Relaxed structures from a DFT study of interstitial B at the Si core of the basal 30° Shockley partial in SiC (P63mc)

They can include metastable forms and reference structures, such as a clean host or a free molecule. Learned potentials proposed many of the starting structures, and made any amorphous part.

The defect in the perfect supercell (BC448Si448, charge -1), relaxed in r2SCAN:
897
Lattice="18.6574 -20.1532 -1.5388 18.6574 20.1532 1.5388 0 0 12.3107" pbc="T T T"
Si 18.751 -20.035 -1.392
Si 17.762 -17.606 0.029
C 17.768 -15.725 0.008
Si 15.988 -15.111 0.002
Si 21.326 -15.108 0.008
C 15.991 -13.224 0.001
C 21.323 -13.222 0.004
Si 14.214 -12.594 0
Si 19.547 -12.591 0.003
Si 24.877 -12.595 0.002
C 14.215 -10.7 0.001
C 19.546 -10.698 0.002
C 24.877 -10.701 0.001
Si 10.662 -10.079 0
Si 15.992 -10.076 0.001
Si 21.323 -10.076 0.002
Si 26.653 -10.078 0
C 10.662 -8.19 0
C 15.992 -8.188 0.001
C 21.323 -8.188 0
C 26.652 -8.19 -0.001
Si 7.109 -7.56 0
Si 12.439 -7.558 0
Si 17.769 -7.557 0.001
Si 23.099 -7.558 0
Si 28.429 -7.56 -0.002
C 7.107 -5.664 0.001
C 12.438 -5.664 0
C 17.768 -5.663 0
C 23.098 -5.663 -0.002
C 28.427 -5.665 -0.003
Si 5.331 -5.041 0.002
Si 10.662 -5.041 0.001
Si 15.991 -5.039 0
Si 21.322 -5.039 -0.001
Si 26.651 -5.041 -0.002
Si 31.975 -5.046 -0.003
C 5.333 -3.152 0.005
C 10.663 -3.152 0.002
C 15.992 -3.151 0
C 21.322 -3.151 -0.001
C 26.651 -3.152 -0.003
C 31.972 -3.155 0
Si 3.562 -2.521 0.015
Si 8.887 -2.52 0.004
Si 14.216 -2.52 0.001
Si 19.546 -2.519 0
Si 24.875 -2.52 -0.002
Si 30.198 -2.521 -0.002
C 3.557 -0.628 0.027
C 8.887 -0.626 0.005
C 14.217 -0.626 0.002
C 19.547 -0.625 0
C 24.878 -0.625 -0.001
C 30.214 -0.626 -0.002
Si 5.34 0 0.011
Si 10.664 -0.002 0.003
Si 15.994 -0.002 0.001
Si 21.324 -0.001 -0.001
C 15.103 -15.742 1.538
C 20.434 -15.735 1.545
Si 18.657 -15.107 1.547
C 13.327 -13.227 1.538
C 18.658 -13.221 1.543
C 23.989 -13.225 1.542
Si 16.88 -12.594 1.54
Si 22.212 -12.593 1.543
C 11.55 -10.702 1.539
C 16.881 -10.7 1.54
C 22.212 -10.699 1.541
Si 13.327 -10.077 1.54
Si 18.658 -10.075 1.54
Si 23.988 -10.077 1.54
C 7.997 -8.19 1.539
C 13.327 -8.188 1.539
C 18.657 -8.187 1.54
C 23.987 -8.188 1.539
C 29.317 -8.191 1.537
Si 9.773 -7.559 1.539
Si 15.103 -7.558 1.539
Si 20.434 -7.558 1.539
Si 25.764 -7.558 1.538
C 9.773 -5.665 1.539
C 15.103 -5.663 1.539
C 20.433 -5.663 1.538
C 25.763 -5.664 1.537
C 31.091 -5.667 1.537
Si 7.997 -5.04 1.54
Si 13.327 -5.04 1.539
Si 18.657 -5.039 1.538
Si 23.987 -5.039 1.537
Si 29.314 -5.041 1.536
C 7.999 -3.152 1.542
C 13.328 -3.151 1.54
C 18.657 -3.151 1.538
C 23.987 -3.151 1.537
C 29.314 -3.152 1.537
Si 6.225 -2.519 1.545
Si 11.551 -2.52 1.541
Si 16.881 -2.52 1.539
Si 22.21 -2.519 1.538
Si 27.539 -2.52 1.537
Si 32.857 -2.523 1.538
C 6.224 -0.626 1.549
C 11.552 -0.626 1.542
C 16.881 -0.626 1.54
C 22.212 -0.625 1.538
C 27.544 -0.626 1.536
C 32.905 -0.63 1.523
Si 8 0 1.544
Si 13.328 -0.001 1.541
Si 18.658 -0.001 1.539
Si 23.988 -0.001 1.537
Si 29.321 -0.001 1.535
Si 34.685 -0.002 1.548
C 7.999 1.888 1.544
C 13.328 1.887 1.54
C 18.658 1.887 1.538
C 23.988 1.887 1.537
C 29.32 1.886 1.536
C 34.663 1.882 1.534
Si 4.452 2.528 1.548
Si 9.775 2.518 1.542
Si 15.104 2.518 1.539
Si 20.434 2.518 1.537
Si 25.764 2.519 1.537
Si 31.095 2.518 1.535
C 4.444 4.419 1.544
C 9.773 4.413 1.54
C 15.103 4.412 1.538
C 20.434 4.413 1.537
C 25.764 4.413 1.536
C 31.095 4.412 1.537
Si 7.996 5.037 1.541
Si 13.326 5.036 1.539
Si 18.657 5.036 1.537
Si 23.987 5.037 1.537
Si 29.318 5.036 1.536
C 7.995 6.925 1.54
C 13.326 6.924 1.539
C 18.657 6.925 1.537
C 23.988 6.925 1.537
C 29.319 6.925 1.538
Si 11.549 7.555 1.539
Si 16.881 7.556 1.537
Si 22.211 7.557 1.537
Si 27.542 7.556 1.538
C 11.549 9.449 1.538
C 16.881 9.451 1.536
C 22.212 9.452 1.538
C 27.543 9.451 1.538
Si 13.326 10.072 1.538
Si 18.658 10.074 1.536
Si 23.99 10.074 1.538
C 13.323 11.959 1.536
C 18.656 11.967 1.533
C 23.989 11.963 1.539
Si 15.099 12.585 1.536
Si 20.429 12.603 1.536
C 15.095 14.479 1.537
C 20.42 14.515 1.535
Si 18.642 15.135 1.514
Si 16.746 17.543 1.502
C 18.661 -18.253 1.554
Si 20.442 -17.63 1.554
C 0.937 -0.602 1.616
Si 2.702 0.019 1.581
C 2.677 1.9 1.554
C 18.673 17.117 1.564
Si 17.766 -17.625 3.088
C 17.767 -15.734 3.083
Si 15.99 -15.114 3.078
Si 21.324 -15.113 3.084
C 15.991 -13.226 3.078
C 21.323 -13.225 3.082
Si 14.215 -12.595 3.078
Si 19.547 -12.592 3.081
Si 24.877 -12.595 3.081
C 14.215 -10.701 3.078
C 19.547 -10.699 3.08
C 24.877 -10.701 3.079
Si 10.662 -10.078 3.078
Si 15.992 -10.077 3.079
Si 21.323 -10.076 3.08
Si 26.654 -10.078 3.079
C 10.662 -8.19 3.078
C 15.992 -8.189 3.078
C 21.322 -8.188 3.078
C 26.652 -8.19 3.077
Si 7.109 -7.559 3.077
Si 12.439 -7.559 3.078
Si 17.769 -7.557 3.078
Si 23.099 -7.558 3.078
Si 28.429 -7.56 3.076
C 7.108 -5.665 3.078
C 12.438 -5.664 3.078
C 17.768 -5.663 3.077
C 23.098 -5.663 3.076
C 28.427 -5.665 3.075
Si 5.332 -5.041 3.079
Si 10.662 -5.04 3.079
Si 15.992 -5.04 3.078
Si 21.321 -5.039 3.077
Si 26.65 -5.04 3.075
Si 31.978 -5.045 3.076
C 5.341 -3.152 3.086
C 10.664 -3.152 3.08
C 15.992 -3.151 3.078
C 21.322 -3.151 3.076
C 26.651 -3.152 3.075
C 31.98 -3.154 3.076
Si 3.572 -2.515 3.093
Si 8.888 -2.52 3.081
Si 14.216 -2.52 3.079
Si 19.546 -2.519 3.077
Si 24.875 -2.52 3.076
Si 30.204 -2.52 3.074
C 3.579 -0.622 3.106
C 8.888 -0.625 3.084
C 14.217 -0.625 3.08
C 19.547 -0.625 3.078
C 24.878 -0.625 3.076
C 30.218 -0.625 3.069
C 35.56 -0.628 3.082
Si 0.018 0.018 3.124
Si 5.349 0.002 3.094
Si 10.665 -0.001 3.082
Si 15.993 -0.002 3.079
Si 21.324 -0.001 3.077
Si 26.655 -0.001 3.075
Si 31.999 -0.002 3.069
C 5.338 1.89 3.087
C 10.664 1.887 3.08
C 15.993 1.887 3.078
C 21.323 1.888 3.076
C 26.653 1.887 3.075
C 31.988 1.886 3.072
Si 7.114 2.52 3.084
Si 12.44 2.516 3.079
Si 17.77 2.517 3.077
Si 23.1 2.517 3.076
Si 28.431 2.516 3.074
Si 33.766 2.515 3.077
C 7.109 4.414 3.081
C 12.438 4.412 3.078
C 17.769 4.412 3.076
C 23.099 4.413 3.075
C 28.429 4.412 3.075
Si 5.333 5.04 3.083
Si 10.661 5.036 3.079
Si 15.992 5.036 3.076
Si 21.322 5.037 3.075
Si 26.653 5.036 3.075
Si 31.983 5.036 3.076
C 10.661 6.925 3.078
C 15.992 6.925 3.076
C 21.323 6.926 3.075
C 26.653 6.925 3.076
Si 8.884 7.556 3.079
Si 14.215 7.555 3.077
Si 19.546 7.557 3.075
Si 24.877 7.556 3.076
Si 30.207 7.556 3.077
C 8.884 9.45 3.078
C 14.216 9.45 3.077
C 19.546 9.452 3.074
C 24.877 9.45 3.077
Si 10.661 10.074 3.077
Si 15.993 10.075 3.075
Si 21.322 10.078 3.075
Si 26.654 10.075 3.077
C 15.994 11.966 3.074
C 21.32 11.971 3.073
Si 12.435 12.591 3.076
Si 17.77 12.602 3.069
Si 23.099 12.596 3.076
C 17.769 14.513 3.062
C 23.097 14.491 3.077
Si 15.981 15.097 3.08
Si 21.323 15.12 3.08
C 15.978 16.987 3.093
C 21.34 17.009 3.095
Si 19.58 17.654 3.134
C 18.658 -18.263 4.625
Si 20.437 -17.633 4.626
C 15.101 -15.74 4.616
C 20.433 -15.738 4.622
Si 18.657 -15.112 4.622
C 13.326 -13.227 4.616
C 18.658 -13.224 4.62
C 23.988 -13.227 4.62
Si 16.88 -12.595 4.618
Si 22.212 -12.596 4.62
C 11.55 -10.702 4.617
C 16.881 -10.7 4.618
C 22.211 -10.701 4.619
Si 13.327 -10.077 4.617
Si 18.657 -10.076 4.618
Si 23.988 -10.077 4.618
C 7.997 -8.19 4.616
C 13.327 -8.189 4.617
C 18.657 -8.187 4.617
C 23.987 -8.189 4.616
C 29.317 -8.191 4.614
Si 9.773 -7.559 4.616
Si 15.103 -7.559 4.617
Si 20.434 -7.557 4.617
Si 25.763 -7.559 4.615
C 9.774 -5.665 4.617
C 15.103 -5.664 4.616
C 20.433 -5.663 4.616
C 25.762 -5.664 4.614
C 31.092 -5.667 4.613
Si 7.998 -5.04 4.617
Si 13.327 -5.04 4.617
Si 18.657 -5.039 4.616
Si 23.986 -5.039 4.614
Si 29.316 -5.041 4.613
C 8.002 -3.152 4.621
C 13.328 -3.151 4.618
C 18.657 -3.151 4.616
C 23.986 -3.151 4.614
C 29.317 -3.152 4.613
Si 6.229 -2.519 4.624
Si 11.552 -2.52 4.619
Si 16.881 -2.52 4.617
Si 22.21 -2.519 4.615
Si 27.54 -2.52 4.613
Si 32.872 -2.522 4.615
C 0.9 -0.623 4.641
C 6.23 -0.625 4.63
C 11.552 -0.626 4.621
C 16.882 -0.625 4.617
C 22.211 -0.625 4.615
C 27.544 -0.626 4.612
C 32.877 -0.628 4.609
Si 2.675 0.005 4.636
Si 8.003 0 4.626
Si 13.328 -0.001 4.619
Si 18.658 -0.001 4.617
Si 23.988 -0.001 4.614
Si 29.322 -0.001 4.609
Si 34.65 0 4.618
C 2.671 1.891 4.629
C 8.001 1.888 4.623
C 13.328 1.887 4.618
C 18.658 1.887 4.616
C 23.988 1.887 4.614
C 29.32 1.887 4.612
C 34.651 1.887 4.616
Si 4.446 2.522 4.626
Si 9.775 2.519 4.62
Si 15.104 2.518 4.617
Si 20.434 2.518 4.615
Si 25.764 2.519 4.614
Si 31.095 2.518 4.613
C 4.443 4.416 4.621
C 9.773 4.413 4.618
C 15.103 4.412 4.615
C 20.434 4.413 4.614
C 25.764 4.413 4.614
C 31.095 4.413 4.614
Si 7.997 5.037 4.619
Si 13.326 5.035 4.616
Si 18.657 5.036 4.614
Si 23.988 5.036 4.614
Si 29.318 5.036 4.614
C 7.996 6.926 4.619
C 13.326 6.924 4.616
C 18.657 6.925 4.614
C 23.988 6.925 4.614
C 29.318 6.925 4.615
Si 11.55 7.555 4.617
Si 16.881 7.556 4.615
Si 22.211 7.557 4.614
Si 27.542 7.556 4.615
C 11.55 9.449 4.616
C 16.882 9.451 4.614
C 22.211 9.453 4.613
C 27.543 9.451 4.616
Si 13.326 10.072 4.615
Si 18.658 10.077 4.612
Si 23.989 10.075 4.615
C 13.325 11.96 4.614
C 18.657 11.969 4.609
C 23.988 11.964 4.615
Si 15.102 12.589 4.615
Si 20.434 12.596 4.614
C 15.098 14.483 4.616
C 20.433 14.493 4.615
Si 18.658 15.118 4.614
C 18.662 17.007 4.63
Si 16.888 17.631 4.626
C 30.207 -0.626 6.149
Si 31.984 -0.002 6.148
Si 17.767 12.593 6.149
C 17.766 14.487 6.145
Si 17.763 -17.629 6.159
C 17.767 -15.737 6.159
Si 15.99 -15.115 6.156
Si 21.322 -15.116 6.16
C 15.991 -13.227 6.156
C 21.322 -13.227 6.159
Si 14.215 -12.595 6.155
Si 19.546 -12.593 6.158
Si 24.877 -12.596 6.158
C 14.215 -10.701 6.156
C 19.546 -10.7 6.157
C 24.877 -10.702 6.157
Si 10.662 -10.079 6.155
Si 15.992 -10.077 6.156
Si 21.323 -10.076 6.157
Si 26.653 -10.079 6.156
C 10.662 -8.19 6.156
C 15.992 -8.189 6.156
C 21.322 -8.188 6.156
C 26.652 -8.19 6.154
Si 7.109 -7.56 6.155
Si 12.439 -7.559 6.156
Si 17.769 -7.557 6.156
Si 23.099 -7.558 6.155
Si 28.428 -7.56 6.153
C 7.108 -5.664 6.156
C 12.438 -5.664 6.156
C 17.768 -5.663 6.155
C 23.098 -5.663 6.154
C 28.426 -5.665 6.151
Si 5.332 -5.041 6.155
Si 10.662 -5.041 6.156
Si 15.991 -5.039 6.155
Si 21.321 -5.039 6.154
Si 26.65 -5.041 6.152
Si 31.981 -5.042 6.151
C 5.337 -3.152 6.159
C 10.664 -3.152 6.158
C 15.992 -3.151 6.156
C 21.322 -3.151 6.154
C 26.65 -3.152 6.151
C 31.984 -3.153 6.152
Si 3.564 -2.519 6.159
Si 8.889 -2.52 6.16
Si 14.216 -2.52 6.157
Si 19.546 -2.519 6.155
Si 24.875 -2.519 6.152
Si 30.206 -2.521 6.151
C 3.561 -0.625 6.174
C 8.888 -0.626 6.164
C 14.217 -0.626 6.157
C 19.547 -0.625 6.155
C 24.877 -0.625 6.153
C 35.541 -0.626 6.15
Si 0 0.001 6.163
Si 5.338 0 6.167
Si 10.664 -0.002 6.161
Si 15.994 -0.002 6.156
Si 21.324 -0.001 6.154
Si 26.655 -0.001 6.151
C 5.334 1.888 6.164
C 10.663 1.887 6.159
C 15.993 1.887 6.155
C 21.323 1.887 6.154
C 26.653 1.887 6.152
C 31.983 1.887 6.151
Si 7.111 2.516 6.161
Si 12.44 2.517 6.157
Si 17.77 2.517 6.154
Si 23.1 2.517 6.153
Si 28.432 2.517 6.151
Si 33.759 2.517 6.153
C 7.107 4.412 6.158
C 12.438 4.412 6.155
C 17.769 4.412 6.153
C 23.099 4.412 6.153
C 28.429 4.412 6.152
Si 5.33 5.038 6.16
Si 10.661 5.036 6.157
Si 15.992 5.035 6.154
Si 21.323 5.037 6.153
Si 26.653 5.036 6.153
Si 31.982 5.037 6.154
C 10.661 6.925 6.156
C 15.992 6.924 6.153
C 21.323 6.926 6.153
C 26.653 6.925 6.154
Si 8.884 7.556 6.157
Si 14.215 7.554 6.155
Si 19.546 7.556 6.152
Si 24.876 7.556 6.154
Si 30.207 7.556 6.154
C 14.216 9.449 6.154
C 8.885 9.45 6.156
C 19.547 9.45 6.151
C 24.877 9.45 6.154
Si 10.661 10.074 6.155
Si 15.992 10.073 6.154
Si 21.323 10.075 6.152
Si 26.654 10.075 6.155
C 15.991 11.962 6.152
C 21.323 11.964 6.152
Si 12.436 12.592 6.153
Si 23.1 12.594 6.154
C 23.1 14.489 6.155
Si 15.989 15.112 6.153
Si 21.324 15.115 6.156
C 15.992 17.001 6.156
C 21.328 17.005 6.161
Si 19.55 17.637 6.165
C 18.656 -18.265 7.7
Si 20.435 -17.641 7.701
C 15.102 -15.74 7.695
C 20.433 -15.743 7.7
Si 18.656 -15.113 7.697
C 13.326 -13.227 7.694
C 18.658 -13.226 7.697
C 23.988 -13.227 7.697
Si 16.88 -12.596 7.695
Si 22.211 -12.594 7.696
C 11.55 -10.702 7.694
C 16.881 -10.701 7.695
C 22.212 -10.7 7.696
Si 13.327 -10.078 7.695
Si 18.658 -10.076 7.696
Si 23.988 -10.077 7.695
C 7.996 -8.19 7.694
C 13.327 -8.189 7.695
C 18.657 -8.188 7.695
C 23.987 -8.188 7.694
C 29.316 -8.192 7.692
Si 9.773 -7.559 7.695
Si 15.103 -7.558 7.694
Si 20.433 -7.558 7.694
Si 25.764 -7.559 7.693
C 9.773 -5.665 7.695
C 15.103 -5.663 7.694
C 20.433 -5.663 7.693
C 25.763 -5.664 7.692
C 31.088 -5.668 7.687
Si 7.997 -5.04 7.695
Si 13.327 -5.04 7.695
Si 18.657 -5.039 7.694
Si 23.986 -5.039 7.692
Si 29.313 -5.041 7.688
C 7.999 -3.152 7.698
C 13.328 -3.151 7.696
C 18.657 -3.151 7.694
C 23.987 -3.151 7.692
C 29.311 -3.153 7.686
Si 6.224 -2.52 7.698
Si 11.552 -2.52 7.697
Si 16.881 -2.52 7.695
Si 22.21 -2.519 7.693
Si 27.537 -2.52 7.689
Si 32.878 -2.523 7.692
C 0.888 -0.635 7.692
C 6.216 -0.626 7.709
C 11.552 -0.626 7.698
C 16.882 -0.626 7.695
C 22.212 -0.625 7.693
C 27.54 -0.626 7.69
C 32.867 -0.627 7.685
Si 2.66 0 7.71
Si 7.995 0 7.702
Si 13.328 -0.001 7.697
Si 18.658 -0.001 7.694
Si 23.989 -0.001 7.692
Si 29.315 -0.001 7.688
Si 34.639 0.002 7.677
C 2.665 1.886 7.704
C 7.997 1.887 7.7
C 13.329 1.887 7.696
C 18.658 1.887 7.694
C 23.989 1.887 7.692
C 29.318 1.887 7.69
C 34.647 1.89 7.69
Si 4.442 2.519 7.7
Si 9.773 2.518 7.698
Si 15.104 2.518 7.694
Si 20.434 2.518 7.693
Si 25.765 2.518 7.692
Si 31.093 2.519 7.69
C 4.441 4.413 7.698
C 9.772 4.412 7.695
C 15.103 4.412 7.693
C 20.434 4.413 7.692
C 25.765 4.413 7.692
C 31.094 4.413 7.692
Si 7.995 5.036 7.697
Si 13.326 5.035 7.694
Si 18.657 5.035 7.692
Si 23.988 5.036 7.692
Si 29.318 5.036 7.692
C 7.995 6.925 7.696
C 13.326 6.923 7.694
C 18.658 6.924 7.692
C 23.988 6.925 7.692
C 29.318 6.925 7.693
Si 11.55 7.555 7.694
Si 16.881 7.554 7.692
Si 22.212 7.556 7.692
Si 27.542 7.556 7.693
C 11.55 9.45 7.694
C 16.881 9.447 7.691
C 22.212 9.451 7.691
C 27.542 9.451 7.694
Si 13.327 10.073 7.693
Si 18.658 10.07 7.69
Si 23.989 10.074 7.692
C 13.326 11.961 7.691
C 18.657 11.958 7.687
C 23.989 11.963 7.692
Si 15.102 12.592 7.691
Si 20.434 12.591 7.691
C 15.101 14.489 7.691
C 20.432 14.487 7.691
Si 18.654 15.106 7.685
C 18.655 16.996 7.683
Si 16.878 17.631 7.704
Si 17.76 -17.625 9.227
C 17.768 -15.737 9.238
Si 15.989 -15.115 9.234
Si 21.324 -15.111 9.236
C 15.991 -13.227 9.234
C 21.323 -13.224 9.235
Si 14.215 -12.595 9.233
Si 19.546 -12.592 9.235
Si 24.877 -12.595 9.235
C 14.216 -10.701 9.233
C 19.546 -10.699 9.235
C 24.877 -10.701 9.234
Si 10.662 -10.078 9.233
Si 15.992 -10.077 9.234
Si 21.323 -10.076 9.234
Si 26.654 -10.078 9.234
C 10.662 -8.19 9.233
C 15.992 -8.189 9.233
C 21.322 -8.188 9.233
C 26.652 -8.19 9.232
Si 7.109 -7.56 9.233
Si 12.438 -7.559 9.233
Si 17.769 -7.557 9.233
Si 23.099 -7.558 9.233
Si 28.429 -7.56 9.231
C 7.108 -5.665 9.234
C 12.438 -5.664 9.233
C 17.768 -5.663 9.233
C 23.098 -5.663 9.231
C 28.427 -5.665 9.229
Si 5.333 -5.044 9.232
Si 10.661 -5.04 9.234
Si 15.992 -5.04 9.233
Si 21.322 -5.039 9.232
Si 26.651 -5.04 9.23
Si 31.974 -5.047 9.224
C 5.336 -3.154 9.236
C 10.663 -3.152 9.235
C 15.993 -3.151 9.234
C 21.322 -3.151 9.232
C 26.651 -3.151 9.23
C 31.965 -3.157 9.218
Si 3.565 -2.521 9.227
Si 8.887 -2.52 9.237
Si 14.216 -2.52 9.235
Si 19.546 -2.519 9.232
Si 24.875 -2.52 9.231
Si 30.196 -2.521 9.223
C 8.886 -0.626 9.239
C 14.217 -0.626 9.235
C 19.547 -0.625 9.233
C 24.877 -0.625 9.231
C 30.203 -0.626 9.226
C 35.528 -0.616 9.212
Si 5.324 -0.002 9.249
Si 10.664 -0.002 9.237
Si 15.994 -0.002 9.234
Si 21.324 -0.001 9.232
Si 26.655 -0.001 9.23
Si 31.978 -0.003 9.22
Si 37.299 0.008 9.205
C 5.328 1.886 9.242
C 10.663 1.886 9.236
C 15.993 1.887 9.233
C 21.323 1.887 9.232
C 26.653 1.887 9.231
C 31.983 1.887 9.229
Si 7.108 2.516 9.238
Si 12.44 2.516 9.234
Si 17.77 2.517 9.232
Si 23.101 2.517 9.231
Si 28.431 2.515 9.23
Si 33.761 2.52 9.228
C 7.106 4.412 9.236
C 12.437 4.411 9.233
C 17.769 4.412 9.231
C 23.099 4.412 9.23
C 28.43 4.412 9.231
Si 5.33 5.036 9.236
Si 10.66 5.035 9.234
Si 15.992 5.035 9.232
Si 21.323 5.036 9.231
Si 26.653 5.036 9.231
Si 31.982 5.037 9.232
C 10.661 6.924 9.233
C 15.992 6.923 9.232
C 21.323 6.925 9.231
C 26.653 6.925 9.232
Si 8.884 7.555 9.234
Si 14.214 7.553 9.232
Si 19.546 7.555 9.231
Si 24.876 7.555 9.231
Si 30.206 7.557 9.232
C 8.884 9.45 9.233
C 14.214 9.446 9.232
C 19.546 9.449 9.23
C 24.877 9.45 9.232
Si 10.66 10.074 9.232
Si 15.99 10.068 9.229
Si 21.323 10.073 9.231
Si 26.654 10.074 9.232
C 15.989 11.954 9.227
C 21.324 11.961 9.229
Si 12.434 12.591 9.229
Si 17.763 12.583 9.223
Si 23.101 12.592 9.231
C 17.759 14.471 9.214
C 23.101 14.487 9.232
Si 15.989 15.119 9.23
Si 21.325 15.109 9.228
C 21.332 16.999 9.231
Si 19.554 17.622 9.202
C 3.533 -0.629 9.262
C 16.001 17.008 9.252
Si 34.628 0.008 10.737
Si 18.653 15.078 10.738
C 18.666 16.948 10.704
C 18.664 -18.214 10.789
Si 20.461 -17.61 10.787
C 15.104 -15.744 10.774
C 20.436 -15.727 10.779
Si 18.657 -15.108 10.776
C 13.327 -13.228 10.772
C 18.658 -13.222 10.774
C 23.988 -13.227 10.774
Si 16.879 -12.593 10.773
Si 22.212 -12.595 10.774
C 11.55 -10.703 10.772
C 16.881 -10.7 10.773
C 22.212 -10.7 10.774
Si 13.327 -10.077 10.772
Si 18.658 -10.076 10.773
Si 23.988 -10.077 10.773
C 7.996 -8.19 10.772
C 13.326 -8.189 10.772
C 18.657 -8.187 10.772
C 23.987 -8.188 10.771
C 29.317 -8.191 10.77
Si 9.773 -7.559 10.772
Si 15.103 -7.558 10.772
Si 20.434 -7.557 10.772
Si 25.764 -7.559 10.771
C 9.773 -5.664 10.773
C 15.103 -5.664 10.772
C 20.433 -5.663 10.771
C 25.763 -5.664 10.77
C 31.091 -5.668 10.767
Si 7.997 -5.04 10.773
Si 13.327 -5.04 10.772
Si 18.657 -5.039 10.771
Si 23.986 -5.039 10.77
Si 29.315 -5.041 10.768
C 7.997 -3.152 10.775
C 13.328 -3.151 10.773
C 18.657 -3.151 10.772
C 23.987 -3.151 10.77
C 29.314 -3.152 10.767
Si 6.222 -2.521 10.777
Si 11.551 -2.52 10.774
Si 16.881 -2.519 10.772
Si 22.211 -2.52 10.771
Si 27.538 -2.52 10.769
Si 32.833 -2.532 10.756
C 0.82 -0.66 10.791
C 6.219 -0.627 10.781
C 11.552 -0.626 10.775
C 16.882 -0.625 10.773
C 22.212 -0.625 10.771
C 27.543 -0.626 10.77
C 32.863 -0.636 10.757
Si 2.658 -0.003 10.815
Si 7.997 -0.001 10.778
Si 13.328 -0.002 10.774
Si 18.658 -0.001 10.772
Si 23.988 -0.001 10.77
Si 29.319 -0.001 10.768
C 2.656 1.881 10.787
C 7.997 1.887 10.776
C 13.328 1.886 10.773
C 18.658 1.887 10.771
C 23.988 1.887 10.77
C 29.32 1.886 10.769
C 34.649 1.887 10.771
Si 4.441 2.516 10.781
Si 9.773 2.518 10.774
Si 15.104 2.518 10.772
Si 20.434 2.518 10.77
Si 25.765 2.518 10.769
Si 31.094 2.518 10.769
C 4.439 4.411 10.776
C 9.772 4.412 10.773
C 15.103 4.412 10.771
C 20.434 4.413 10.77
C 25.764 4.413 10.77
C 31.095 4.413 10.771
Si 7.995 5.036 10.774
Si 13.326 5.035 10.772
Si 18.657 5.036 10.77
Si 23.988 5.036 10.769
Si 29.318 5.036 10.77
C 7.995 6.925 10.774
C 13.326 6.923 10.771
C 18.657 6.924 10.77
C 23.988 6.925 10.77
C 29.318 6.925 10.771
Si 11.549 7.555 10.772
Si 16.881 7.554 10.77
Si 22.211 7.556 10.77
Si 27.542 7.556 10.771
C 11.549 9.448 10.771
C 16.881 9.449 10.769
C 22.212 9.451 10.771
C 27.542 9.451 10.771
Si 13.325 10.07 10.77
Si 18.658 10.072 10.769
Si 23.989 10.073 10.771
C 13.322 11.957 10.768
C 18.656 11.962 10.767
C 23.989 11.961 10.771
Si 15.098 12.583 10.762
Si 20.436 12.585 10.767
C 15.09 14.472 10.755
C 20.436 14.479 10.768
Si 16.914 17.645 10.83
Si 19.582 17.541 12.175
C 35.592 -0.656 12.254
Si 26.655 -0.001 12.309
Si 31.995 -0.002 12.302
C 5.332 1.887 12.319
C 10.663 1.887 12.313
C 15.993 1.887 12.311
C 21.323 1.887 12.309
C 26.654 1.887 12.308
C 31.986 1.885 12.308
Si 7.111 2.516 12.315
Si 12.44 2.517 12.312
Si 17.77 2.517 12.31
Si 23.1 2.517 12.309
Si 28.432 2.517 12.308
Si 33.762 2.511 12.31
C 7.106 4.412 12.313
C 12.438 4.412 12.311
C 17.768 4.412 12.309
C 23.099 4.412 12.308
C 28.429 4.412 12.308
Si 5.33 5.039 12.314
Si 10.661 5.036 12.311
Si 15.992 5.036 12.309
Si 21.322 5.037 12.309
Si 26.653 5.036 12.308
Si 31.983 5.036 12.31
C 10.661 6.924 12.311
C 15.992 6.924 12.309
C 21.323 6.926 12.309
C 26.653 6.925 12.309
Si 8.884 7.556 12.312
Si 14.215 7.554 12.31
Si 19.546 7.556 12.309
Si 24.877 7.556 12.309
Si 30.207 7.555 12.31
C 14.215 9.448 12.309
C 8.884 9.45 12.311
C 19.546 9.451 12.309
C 24.877 9.45 12.31
Si 10.66 10.073 12.31
Si 15.991 10.072 12.308
Si 21.322 10.075 12.31
Si 26.654 10.075 12.311
C 15.989 11.962 12.306
C 21.321 11.967 12.311
Si 12.435 12.591 12.307
Si 17.766 12.592 12.305
Si 23.101 12.59 12.31
C 17.758 14.496 12.294
C 23.103 14.483 12.311
Si 15.963 15.081 12.291
Si 21.331 15.097 12.306
C 15.925 16.952 12.284
C 21.345 16.988 12.312
B 18.232 18.613 13.109
